Within vdW-DF-cx, chalcanthite (CuSO4·5H2O) is found to have a local spin moment on Cu of 0.69 μB.